Relaxed structures from a DFT study of the reaction O-H* + Zr(NMe2)4 → O-Zr(NMe2)3* + HNMe2 (first ligand exchange) on hydroxylated monoclinic HfO2(001), with 7.6 bridging OH per nm²

They can include metastable forms, forms that only their symmetry keeps from distorting, and reference structures, such as a clean host or a free molecule. Many lattices were held, and may come from another functional. Learned potentials proposed many of the starting structures, and made any amorphous part.

A slab (6 C, 33 H, 32 Hf, 3 N, 72 O and 1 Zr atoms), relaxed in r2SCAN+rVV10 with the first 36 atoms held:
147
Lattice="10.179 0 0 0 10.3684 0 0 0 32.5" pbc="T T F"
H 3.292 1.962 6
H 8.381 1.962 6.001
H 3.289 7.146 6
H 8.379 7.145 6
O 3.831 1.323 6.473
O 8.92 1.323 6.473
O 3.829 6.508 6.472
O 8.919 6.507 6.472
H 0.565 0.193 6.641
H 5.654 0.192 6.641
H 0.564 5.377 6.64
H 5.653 5.374 6.643
O 4.339 3.886 6.775
O 9.429 3.885 6.775
O 4.34 9.069 6.774
O 9.429 9.069 6.774
O 1.188 0.791 7.1
O 6.277 0.791 7.099
O 1.187 5.975 7.099
O 6.276 5.973 7.1
Hf 2.993 4.966 7.691
Hf 8.083 4.966 7.691
Hf 2.994 10.15 7.691
Hf 8.083 10.15 7.691
Hf 5.069 2.405 7.925
Hf 10.159 2.406 7.925
Hf 5.069 7.59 7.924
Hf 10.158 7.59 7.924
O 1.733 3.438 8.218
O 6.823 3.437 8.218
O 1.733 8.621 8.218
O 6.823 8.621 8.218
O 3.591 1.225 9.029
O 8.681 1.225 9.029
O 3.591 6.409 9.028
O 8.681 6.409 9.028
O 4.036 3.889 9.309
O 9.121 3.888 9.312
O 4.033 9.071 9.302
O 9.124 9.07 9.303
O 0.815 1.643 9.825
O 5.898 1.654 9.831
O 0.811 6.826 9.827
O 5.899 6.835 9.839
Hf 2.464 2.771 10.193
Hf 7.546 2.782 10.203
Hf 2.463 7.952 10.189
Hf 7.557 7.955 10.196
Hf 4.695 0.217 10.644
Hf 9.784 0.218 10.647
Hf 4.712 5.395 10.661
Hf 9.782 5.403 10.654
O 1.296 4.263 10.934
O 1.288 9.436 10.937
O 6.392 9.453 10.922
O 6.403 4.276 10.952
O 3.125 1.325 11.586
O 8.214 1.332 11.591
O 3.132 6.512 11.594
O 8.215 6.508 11.605
O 3.611 9.027 11.85
O 3.619 3.834 11.864
O 8.712 3.849 11.884
O 8.71 9.009 11.859
O 0.35 0.901 12.514
O 5.445 0.892 12.516
O 0.362 6.087 12.525
O 5.439 6.065 12.557
Hf 2.048 4.944 12.795
Hf 2.039 10.13 12.8
Hf 7.146 10.129 12.793
Hf 7.172 4.963 12.861
Hf 4.274 7.595 13.239
Hf 4.29 2.388 13.253
Hf 9.357 2.404 13.265
Hf 9.35 7.561 13.278
O 0.87 3.488 13.591
O 5.976 3.483 13.591
O 0.845 8.68 13.637
O 5.941 8.685 13.584
O 2.72 1.259 14.138
O 7.787 1.281 14.153
O 2.689 6.465 14.162
O 7.799 6.488 14.189
O 3.174 3.935 14.422
O 3.155 9.122 14.408
O 8.252 9.133 14.397
O 8.296 3.969 14.498
O 10.107 1.688 15.194
O 4.991 1.765 15.245
O 4.94 6.988 15.239
O 10.087 6.923 15.301
Hf 1.623 2.764 15.493
Hf 6.775 2.773 15.501
Hf 1.666 7.935 15.498
Hf 6.755 7.925 15.499
Hf 3.784 5.399 15.702
Hf 3.738 0.222 15.753
Hf 8.82 0.202 15.752
Hf 8.909 5.39 16.042
O 5.574 4.444 16.216
O 0.479 9.578 16.302
O 5.543 9.587 16.3
O 0.508 4.227 16.364
H 6.208 5.124 16.585
O 2.429 1.336 16.702
O 7.482 1.279 16.694
O 2.365 6.381 16.734
O 7.308 6.422 16.692
H 1.097 10.194 16.747
H 6.177 10.203 16.728
O 2.89 8.997 16.949
O 7.978 9.009 16.917
O 7.902 3.785 17.029
O 3.024 3.882 17.028
H 3.515 3.143 17.407
H 8.497 8.396 17.444
H 8.294 3.064 17.529
H 3.454 8.402 17.453
H 0.124 7.874 17.954
H 9.874 2.366 18.093
Zr 1.448 4.941 18.194
N 9.627 5.874 18.307
H 4.3 6.649 18.406
H 0.815 1.173 18.749
C 9.79 7.275 18.712
H 8.808 7.725 18.934
C 0.292 2.116 18.977
H 7.704 5.624 19.17
N 1.232 3.177 19.281
H 8.735 4.188 19.271
C 8.735 5.274 19.319
C 3.901 6.703 19.426
N 2.68 5.947 19.55
H 0.188 7.373 19.644
H 3.76 7.77 19.678
H 2.756 1.812 19.81
H 9.779 1.922 19.813
H 4.692 6.322 20.093
C 2.225 2.687 20.221
H 9.058 5.561 20.33
H 2.962 3.46 20.446
C 2.197 5.979 20.919
H 1.283 5.38 21.025
H 1.763 2.366 21.169
H 1.962 7.006 21.247
H 2.936 5.573 21.629

A slab (6 C, 33 H, 32 Hf, 3 N, 72 O and 1 Zr atoms), relaxed in r2SCAN+rVV10 with the first 36 atoms held:
147
Lattice="10.179 0 0 0 10.3684 0 0 0 32.5" pbc="T T F"
H 3.292 1.962 6
H 8.381 1.962 6.001
H 3.289 7.146 6
H 8.379 7.145 6
O 3.831 1.323 6.473
O 8.92 1.323 6.473
O 3.829 6.508 6.472
O 8.919 6.507 6.472
H 0.565 0.193 6.641
H 5.654 0.192 6.641
H 0.564 5.377 6.64
H 5.653 5.374 6.643
O 4.339 3.886 6.775
O 9.429 3.885 6.775
O 4.34 9.069 6.774
O 9.429 9.069 6.774
O 1.188 0.791 7.1
O 6.277 0.791 7.099
O 1.187 5.975 7.099
O 6.276 5.973 7.1
Hf 2.993 4.966 7.691
Hf 8.083 4.966 7.691
Hf 2.994 10.15 7.691
Hf 8.083 10.15 7.691
Hf 5.069 2.405 7.925
Hf 10.159 2.406 7.925
Hf 5.069 7.59 7.924
Hf 10.158 7.59 7.924
O 1.733 3.438 8.218
O 6.823 3.437 8.218
O 1.733 8.621 8.218
O 6.823 8.621 8.218
O 3.591 1.225 9.029
O 8.681 1.225 9.029
O 3.591 6.409 9.028
O 8.681 6.409 9.028
O 4.036 3.889 9.309
O 9.121 3.888 9.312
O 4.032 9.071 9.302
O 9.124 9.07 9.303
O 0.815 1.642 9.825
O 5.897 1.655 9.831
O 0.811 6.826 9.827
O 5.899 6.836 9.84
Hf 2.464 2.771 10.193
Hf 7.546 2.782 10.203
Hf 2.462 7.952 10.189
Hf 7.557 7.955 10.196
Hf 4.695 0.217 10.644
Hf 9.783 0.218 10.646
Hf 4.712 5.395 10.661
Hf 9.782 5.403 10.654
O 1.297 4.264 10.933
O 1.288 9.435 10.937
O 6.392 9.452 10.923
O 6.403 4.276 10.951
O 3.125 1.325 11.586
O 8.214 1.332 11.591
O 3.132 6.512 11.594
O 8.215 6.508 11.605
O 3.619 3.835 11.864
O 8.711 3.849 11.885
O 3.611 9.027 11.851
O 8.71 9.01 11.859
O 0.35 0.902 12.513
O 5.445 0.892 12.517
O 0.362 6.087 12.526
O 5.439 6.066 12.557
Hf 2.049 4.944 12.795
Hf 2.038 10.129 12.8
Hf 7.146 10.13 12.793
Hf 7.171 4.964 12.86
Hf 4.274 7.595 13.239
Hf 4.29 2.388 13.252
Hf 9.358 2.403 13.265
Hf 9.35 7.561 13.279
O 0.871 3.488 13.591
O 5.977 3.482 13.588
O 0.844 8.681 13.639
O 5.941 8.686 13.585
O 2.719 1.259 14.137
O 7.787 1.281 14.152
O 2.689 6.466 14.161
O 7.798 6.487 14.188
O 3.174 3.935 14.423
O 3.154 9.122 14.408
O 8.252 9.134 14.399
O 8.296 3.97 14.498
O 10.107 1.688 15.193
O 4.991 1.765 15.244
O 4.94 6.99 15.242
O 10.085 6.924 15.303
Hf 1.625 2.763 15.493
Hf 6.774 2.773 15.499
Hf 1.664 7.935 15.501
Hf 6.755 7.926 15.5
Hf 3.78 5.402 15.703
Hf 3.739 0.22 15.751
Hf 8.819 0.204 15.754
Hf 8.908 5.387 16.04
O 5.571 4.444 16.214
O 0.477 9.576 16.308
O 5.544 9.587 16.302
O 0.51 4.228 16.363
H 6.205 5.123 16.584
O 2.429 1.333 16.701
O 7.477 1.278 16.693
O 2.359 6.382 16.732
O 7.312 6.425 16.692
H 6.176 10.205 16.728
H 1.096 10.192 16.75
O 7.978 9.012 16.922
O 7.9 3.784 17.024
O 3.023 3.881 17.028
O 2.892 8.998 16.951
H 3.525 3.148 17.404
H 3.468 8.402 17.44
H 8.515 8.397 17.426
H 8.28 3.071 17.545
H 0.107 7.858 17.969
H 9.856 2.351 18.061
Zr 1.438 4.927 18.198
N 9.618 5.856 18.319
H 4.32 6.625 18.417
H 0.779 1.15 18.736
C 9.765 7.259 18.722
H 8.776 7.702 18.926
C 0.261 2.098 18.953
H 7.687 5.587 19.159
N 1.206 3.153 19.263
H 8.736 4.163 19.28
C 8.721 5.25 19.321
C 3.905 6.685 19.431
N 2.683 5.93 19.537
H 0.149 7.365 19.661
H 3.758 7.753 19.673
H 2.703 1.767 19.819
H 9.736 1.912 19.781
H 4.685 6.309 20.113
C 2.186 2.659 20.214
H 9.027 5.544 20.335
H 2.938 3.422 20.429
C 2.172 5.957 20.895
H 1.246 5.372 20.976
H 1.717 2.363 21.167
H 1.946 6.984 21.229
H 2.885 5.528 21.619

A slab (6 C, 33 H, 32 Hf, 3 N, 72 O and 1 Zr atoms), relaxed in r2SCAN+rVV10 with the first 36 atoms held:
147
Lattice="10.179 0 0 0 10.3684 0 0 0 32.5" pbc="T T F"
H 3.292 1.962 6
H 8.381 1.962 6.001
H 3.289 7.146 6
H 8.379 7.145 6
O 3.831 1.323 6.473
O 8.92 1.324 6.473
O 3.829 6.508 6.472
O 8.919 6.507 6.472
H 0.565 0.193 6.641
H 5.654 0.192 6.641
H 0.564 5.377 6.64
H 5.653 5.374 6.643
O 4.339 3.886 6.775
O 9.429 3.885 6.775
O 4.34 9.07 6.774
O 9.429 9.07 6.774
O 1.188 0.791 7.1
O 6.277 0.791 7.099
O 1.187 5.975 7.099
O 6.276 5.973 7.1
Hf 2.993 4.966 7.691
Hf 8.083 4.966 7.691
Hf 2.994 10.15 7.691
Hf 8.083 10.15 7.691
Hf 5.069 2.406 7.925
Hf 10.158 2.406 7.924
Hf 5.069 7.59 7.924
Hf 10.158 7.59 7.924
O 1.733 3.438 8.218
O 6.823 3.437 8.218
O 1.733 8.621 8.218
O 6.823 8.621 8.218
O 3.591 1.225 9.029
O 8.681 1.225 9.029
O 3.592 6.409 9.028
O 8.681 6.409 9.028
O 4.034 3.886 9.303
O 9.122 3.887 9.303
O 4.032 9.072 9.312
O 9.126 9.073 9.309
O 5.901 1.642 9.829
O 0.81 1.651 9.84
O 0.808 6.839 9.831
O 5.904 6.827 9.826
Hf 2.468 2.771 10.196
Hf 7.552 2.768 10.189
Hf 2.456 7.965 10.202
Hf 7.554 7.955 10.193
Hf 4.694 5.402 10.646
Hf 9.784 5.401 10.644
Hf 4.692 0.218 10.654
Hf 9.801 0.21 10.661
O 1.302 4.268 10.923
O 6.377 4.251 10.937
O 6.386 9.448 10.933
O 1.313 9.46 10.95
O 3.125 1.324 11.605
O 8.22 1.327 11.596
O 3.124 6.516 11.592
O 8.215 6.509 11.586
O 3.62 3.825 11.859
O 8.7 3.842 11.851
O 3.622 9.033 11.884
O 8.708 9.018 11.865
O 5.451 0.902 12.526
O 0.354 6.074 12.518
O 5.439 6.085 12.514
O 0.349 0.881 12.557
Hf 2.056 4.944 12.793
Hf 7.127 4.944 12.8
Hf 7.137 10.127 12.796
Hf 2.082 10.147 12.861
Hf 9.362 2.409 13.241
Hf 4.26 2.376 13.278
Hf 4.267 7.587 13.264
Hf 9.378 7.571 13.253
O 0.85 3.5 13.585
O 5.934 3.495 13.638
O 0.887 8.665 13.589
O 5.96 8.67 13.59
O 7.808 6.442 14.138
O 2.709 1.302 14.188
O 7.776 1.28 14.165
O 2.696 6.464 14.152
O 3.161 3.948 14.397
O 8.244 3.937 14.408
O 8.263 9.118 14.425
O 3.205 9.153 14.497
O 10.027 1.803 15.241
O 5.016 6.872 15.193
O 10.08 6.947 15.245
O 4.996 1.74 15.304
Hf 1.663 2.74 15.499
Hf 6.753 2.75 15.5
Hf 6.712 7.946 15.493
Hf 1.684 7.956 15.5
Hf 8.867 0.216 15.706
Hf 3.729 5.385 15.751
Hf 8.827 5.403 15.754
Hf 3.817 0.205 16.039
O 0.479 9.626 16.215
O 0.455 4.403 16.301
O 5.568 4.396 16.303
O 5.596 9.41 16.364
H 1.114 10.308 16.578
O 2.217 1.236 16.689
O 7.448 1.198 16.74
H 1.089 5.024 16.722
H 6.187 5.015 16.743
O 2.388 6.46 16.693
O 7.517 6.517 16.702
O 2.891 3.822 16.918
O 7.982 3.809 16.95
O 2.812 8.967 17.024
O 8.106 9.064 17.034
H 3.421 3.205 17.429
H 8.548 3.208 17.444
H 8.602 8.328 17.411
H 3.195 8.25 17.538
H 5.23 2.686 17.958
H 4.779 7.544 18.034
Zr 6.524 10.114 18.202
N 4.531 0.693 18.31
H 9.432 1.333 18.422
C 4.707 2.093 18.713
H 5.848 6.347 18.764
H 3.731 2.556 18.932
C 5.328 7.3 18.95
H 2.599 0.468 19.156
C 3.624 0.107 19.315
N 6.266 8.354 19.285
H 3.613 9.389 19.271
C 9.029 1.417 19.439
N 7.775 0.719 19.564
H 5.281 2.186 19.648
H 8.935 2.493 19.676
H 4.594 7.127 19.754
H 7.726 6.966 19.921
H 9.798 1.01 20.117
H 3.94 0.392 20.329
C 7.199 7.864 20.284
H 7.945 8.623 20.526
C 7.279 0.792 20.926
H 6.337 0.238 21.03
H 7.091 1.833 21.239
H 6.683 7.578 21.216
H 7.99 0.361 21.651

A slab (6 C, 33 H, 32 Hf, 3 N, 72 O and 1 Zr atoms), relaxed in r2SCAN+rVV10 with the first 36 atoms held:
147
Lattice="10.179 0 0 0 10.3684 0 0 0 32.5" pbc="T T F"
H 3.292 1.962 6
H 8.381 1.962 6.001
H 3.289 7.146 6
H 8.379 7.145 6
O 3.831 1.323 6.473
O 8.92 1.323 6.473
O 3.829 6.508 6.472
O 8.919 6.507 6.472
H 0.565 0.193 6.641
H 5.654 0.192 6.641
H 0.564 5.377 6.64
H 5.653 5.374 6.643
O 4.339 3.886 6.775
O 9.429 3.885 6.775
O 4.34 9.069 6.774
O 9.429 9.069 6.774
O 1.188 0.791 7.1
O 6.277 0.791 7.099
O 1.187 5.975 7.099
O 6.276 5.973 7.1
Hf 2.993 4.966 7.691
Hf 8.083 4.966 7.691
Hf 2.994 10.15 7.691
Hf 8.083 10.15 7.691
Hf 5.069 2.405 7.925
Hf 10.159 2.406 7.925
Hf 5.069 7.59 7.924
Hf 10.158 7.59 7.924
O 1.733 3.438 8.218
O 6.823 3.437 8.218
O 1.733 8.621 8.218
O 6.823 8.621 8.218
O 3.591 1.225 9.029
O 8.681 1.225 9.029
O 3.591 6.409 9.028
O 8.681 6.409 9.028
O 4.031 3.888 9.311
O 9.127 3.887 9.307
O 4.033 9.072 9.303
O 9.124 9.07 9.302
O 0.81 1.646 9.825
O 5.897 1.654 9.838
O 0.817 6.823 9.828
O 5.895 6.838 9.839
Hf 2.457 2.775 10.198
Hf 7.552 2.776 10.195
Hf 2.466 7.953 10.192
Hf 7.555 7.954 10.192
Hf 4.693 0.219 10.649
Hf 9.781 0.217 10.644
Hf 4.7 5.397 10.655
Hf 9.797 5.396 10.657
O 6.397 4.277 10.926
O 1.296 9.447 10.925
O 6.387 9.453 10.924
O 1.298 4.253 10.965
O 3.123 1.331 11.586
O 8.212 1.325 11.593
O 3.126 6.508 11.605
O 8.22 6.507 11.596
O 3.618 3.844 11.875
O 8.71 3.835 11.865
O 3.617 9.012 11.852
O 8.703 9.019 11.855
O 0.366 0.913 12.506
O 5.416 0.874 12.546
O 0.367 6.087 12.527
O 5.437 6.056 12.544
Hf 7.147 4.942 12.817
Hf 2.075 4.968 12.842
Hf 2.056 10.138 12.785
Hf 7.124 10.115 12.8
Hf 9.354 2.383 13.25
Hf 4.274 2.419 13.271
Hf 4.28 7.575 13.259
Hf 9.346 7.562 13.252
O 5.988 3.449 13.565
O 0.836 3.532 13.641
O 5.964 8.642 13.588
O 0.846 8.692 13.591
O 2.695 1.286 14.14
O 7.78 1.259 14.148
O 7.793 6.44 14.166
O 2.713 6.499 14.195
O 8.28 3.927 14.434
O 3.178 9.133 14.395
O 8.249 9.107 14.411
O 3.18 3.992 14.456
O 10.057 1.713 15.213
O 10.069 6.928 15.223
O 4.965 1.796 15.269
O 4.981 6.966 15.288
Hf 1.639 7.949 15.449
Hf 6.775 2.738 15.499
Hf 1.595 2.781 15.496
Hf 6.783 7.905 15.525
Hf 3.734 0.222 15.724
Hf 8.801 0.185 15.762
Hf 8.9 5.328 15.821
Hf 3.811 5.44 15.91
O 5.64 4.412 16.169
O 5.581 9.605 16.226
O 0.454 9.607 16.279
O 0.454 4.293 16.501
H 1.094 10.322 16.531
O 2.321 1.236 16.668
O 7.462 1.268 16.705
H 6.236 4.999 16.684
O 2.172 6.404 16.679
O 7.527 6.434 16.707
H 6.189 10.229 16.681
O 2.944 3.685 16.899
O 2.902 8.995 16.875
O 7.965 3.8 17.001
O 7.988 9 16.97
H 3.401 2.99 17.382
H 8.504 3.115 17.409
H 8.514 8.344 17.439
H 2.503 9.221 17.722
H 0.346 7.907 17.993
Zr 1.63 4.991 18.193
N 3.923 5.549 18.302
H 3.46 7.597 18.455
H 4.837 3.637 18.565
H 5.169 7.229 18.722
H 10.127 2.054 18.865
H 5.89 5.002 18.896
C 4.139 6.874 18.896
C 4.852 4.646 18.985
C 0.132 7.668 19.037
H 9.71 3.769 19.109
H 9.23 7.82 19.206
H 2.256 1.312 19.325
N 1.581 3.31 19.41
N 0.527 6.32 19.37
C 0.174 2.951 19.473
H 0.649 8.421 19.661
C 2.403 2.237 19.909
H 3.461 2.503 19.863
H 3.984 6.852 19.986
H 4.623 4.573 20.059
H 10.023 2.745 20.504
C 0.108 6.031 20.734
H 9.19 6.065 20.834
H 2.168 2.004 20.96
H 0.458 5.048 21.051
H 0.52 6.775 21.434
